Calculated properties

formula & symmetry & system & theory & remark & formation enthalpy [eV] \\
\hline
Ta6CN2 & P-31m & neutral Ta vacancy, 27-atom cell, from the pure elements & r2SCAN & doubtful: it includes the strain energy of another functional's geometry & 3.44 \\
Hf3Zr2CN4 & Cm & neutral Hf vacancy (site 2 of 3), 30-atom cell, from the pure elements & PBEsol & - & 4.27 \\
SnGe$_7$ & P$\bar{4}$3m & neutral tin vacancy, 32-site supercell, μ_Ge at the Ge-rich limit & MACE-MPA-0 (machine-learned potential) & - & 1.81 \\
MgCdZn2O4 & P3m1 & neutral O vacancy (next to 1 Mg and 3 Zn), 32-atom cell, from the pure elements & SevenNet-l3i5 (machine-learned potential) & - & 4.63 \\